First-principles data

Ga₃Pd₂Ca₂ (space group C2/m) by r2SCAN meta-GGA => computed E_g 0.00 eV
Sc₃P₂Te (space group P6₃/mmc) by r2SCAN meta-GGA => electric field gradient (EFG) V_zz at phosphorus nuclei 0.57 ×10²¹ V/m², electric field gradient asymmetry η at the phosphorus nucleus 0.00, electric field gradient (EFG) V_zz at tellurium nuclei 4.94 ×10²¹ V/m², electric field gradient asymmetry η at the tellurium nucleus 0.00
K2Fe(TeO4)2·2H2O (space group P-1) by r2SCAN+U => electric field gradient (EFG) V_zz at potassium nuclei 1.43 ×10²¹ V/m², electric field gradient asymmetry η at the potassium nucleus 0.21, modulus of the potassium nuclear quadrupole coupling e²Qq/h 2.09 MHz, highest K NQR frequency 1.05 MHz, electric field gradient (EFG) V_zz at iron nuclei 17.9 ×10²¹ V/m², electric field gradient asymmetry η at the iron nucleus 0.11
Hg₅Mn₂ (space group P4/mbm) by r2SCAN meta-GGA => average volume of manganese atoms by Bader partitioning 13.7 Å3, average volume of mercury atoms by Bader partitioning 23.8 Å3
Co₁₂Mg₂P₇ (space group P6̄) by r2SCAN meta-GGA => shortest Co–P distance 2.11 Å, shortest Mg–P distance 2.72 Å
Bi₂VHf₆ (space group P6̄2m) by r2SCAN meta-GGA => net spin moment 0.00 μB per atom
RhRbS₂ (space group R3̄m) by r2SCAN meta-GGA => hole effective mass in the ab plane 1.1 m0, hole effective mass along [001] 2.0 m0
ZnBeF4 (space group I-4) by r2SCAN + SOC => hole-band spin splitting 0.00 meV, spin splitting Δ_CB 0.00 meV
La3FeWO6S3 (space group P63/m) by r2SCAN meta-GGA => magnitude of m_s(Fe) with SOC 3.61 μB
AlCu₄Zr₅ (space group P4/mmm) by r2SCAN meta-GGA => bandwidth of hyperbolic dispersion 0.00 eV, mean imaginary dielectric constant ε₂ due to interband transitions at wavelengths of 800 to 2500 nm 39
BiPbAgCl₆ (space group P3̄1c) by r2SCAN+rVV10 => electron DOS effective mass 3.4 m0, N_c at 300 K 1.6e+20 per cm³, E_CB2 − E_CB1 0.00 eV, hole effective mass 2.1 m0, hole DOS effective mass 2.9 m0, valence band effective density of states N_v at 300 K 1.3e+20 per cm³
Zn₁₃Mn (space group C2/m) by r2SCAN meta-GGA => fractional change in magnetic moment per fractional change in volume 1.19, incompressibility K 81.1 GPa
Sr2CoCuSn4 (space group Amm2) by r2SCAN meta-GGA => Sn 5p orbital occupancy per atom 3.2, centre of gravity of the occupied Sn 5p states with respect to the Fermi energy -2.53 eV
ThY₃K₃Te₈ (space group R3̄m) by r2SCAN+rVV10 => electric field gradient (EFG) V_zz at thorium nuclei 3.30 ×10²¹ V/m², electric field gradient asymmetry η at the thorium nucleus 0.00, modulus of the thorium nuclear quadrupole coupling e²Qq/h 248 MHz, highest Th NQR frequency 74.5 MHz
VGe (space group Cmcm) by r2SCAN meta-GGA => mean Bader effective charge Q_B of V 0.80 e, mean Bader effective charge Q_B of Ge -0.80 e
Ba6H8S (space group R-3) by r2SCAN meta-GGA => spin polarisation of the current 100 %
Rh₂HfY (space group P4/mmm) by r2SCAN meta-GGA => Y 4d orbital occupancy per atom 2.0, centre of gravity of the occupied Y 4d states with respect to the Fermi energy -2.64 eV, Hf 5d orbital occupancy per atom 2.8, centre of gravity of the occupied Hf 5d states with respect to the Fermi energy -3.32 eV, Rh 4d orbital occupancy per atom 8.4, centre of gravity of the occupied Rh 4d states with respect to the Fermi energy -3.02 eV
AgPd₂Ba₂ (space group Immm) by r2SCAN meta-GGA => modulus of the palladium nuclear quadrupole coupling e²Qq/h 209 MHz, highest Pd NQR frequency 58.8 MHz, electric field gradient (EFG) V_zz at silver nuclei -14.4 ×10²¹ V/m², electric field gradient asymmetry η at the silver nucleus 0.53
Am₂CoBaS₅ (space group I4/mcm) by r2SCAN meta-GGA => Ba 5d PDOS at E_F (states/eV/Ba atom) 0.062, Co 3d PDOS at E_F (states/eV/Co atom) 0.36, Am 6d PDOS at E_F (states/eV/Am atom) 0.093, Am 5f PDOS at E_F (states/eV/Am atom) 2.40, S 3p PDOS at E_F (states/eV/S atom) 0.26
Zr3TiN (space group Pm-3m) by r2SCAN meta-GGA => dip position in the reflection spectrum 460 nm, reflectivity at the bottom of the spectral dip 46 %
GaIrFe₁₄ (space group Cmmm), Ir-193 Moessbauer spectrometry by r2SCAN meta-GGA => Ir isomer shift relative to Ir metal 1.02 mm/s
Co₃ZrB₂ (space group R3̄m) by r2SCAN meta-GGA => electric field gradient (EFG) V_zz at boron nuclei -0.71 ×10²¹ V/m², electric field gradient asymmetry η at the boron nucleus 0.53, modulus of the boron nuclear quadrupole coupling e²Qq/h 0.696 MHz, highest B NQR frequency 0.364 MHz
TiHf₆Sb₂ (space group P6̄2m) by r2SCAN meta-GGA => unscreened Drude plasma energy 1.31 eV, minimum Drude plasma frequency over polarization directions 1.16 eV, position of the lowest plasmon resonance 17.91 eV, solar absorptance α_s (opaque) 44 %, visible transmittance T_vis at a film thickness of 10 nm 20 %, bandwidth of hyperbolic dispersion 0.00 eV
WNbSeS₃ (space group Pm) by r2SCAN+rVV10 => bulk modulus K 55 GPa